Simulation summary

The reaction Si-O + H2 → Si-H + H-O of one molecule with one Si-O bond in Hf2Si2O5N2 (amorphous) (selected typical bond: 1.66 Å, target Si coordination: 2 O and 2 N, leaving O coordination: 1 Si and 2 Hf, angles to the bond at that O: 92°, 97°) was studied in r2SCAN+rVV10 (remark: a learned potential made the glass), where its ZPE correction to the energy of the unreacted molecule next to the bond (relative to the free gas and bare glass) equals 0.17 eV.
The reaction B-N + HCl → B-Cl + H-N of one molecule with one B-N bond in trigonally bonded (sp²) a-BN (attack on the B of an BN3 unit at one 1.45 Å bond chosen for a low saddle point, leaving N shared by 3 B at 112° and 115° to that bond) was studied in r2SCAN+rVV10 (remark: the glass is a bond-switching model), where its ZPE correction to the energy of the unreacted molecule next to the bond (relative to the free gas and bare glass) equals 0.05 eV.
Within r2SCAN+rVV10, the reaction La-O + NH3 → La-NH2 + H-O of one molecule with one La-O bond in La2O3 (amorphous) (reaction at one typical 2.36 Å bond, where the attacked La has 6 O ligands and the departing O binds 4 La at 100°, 120° and 133° to that bond) (remark: a learned potential made the glass; other bonds change too) is found to have a ZPE correction to the energy of the unreacted molecule next to the bond (relative to the free gas and bare glass) of 0.11 eV.
Within r2SCAN+rVV10, the reaction Si-N + CH3OH → Si-OCH3 + H-N of one molecule with one Si-N bond in amorphous SiOCN with 11% H (modelled as Si40O40N18C10H14) (at one 1.72 Å bond picked as typical, with the attacked Si bonded to 2 O and 2 N, and the leaving N to 3 Si at angles of 122° and 127° to the bond) (remark: the glass is a bond-switching model) is found to have a ZPE correction to the energy of the unreacted molecule next to the bond (relative to the free gas and bare glass) of 0.10 eV.